crystal	symmetry	theory	remark	energy of mixing from Sc3Hf3MnTe2 and Sc3Hf3MnSe2 in the P-62m structure [meV/atom]
MnHf₃Sc₃TeSe	P-6	HSE06 hybrid DFT	doubtful: it includes the strain energy of another functional's geometry	-33.33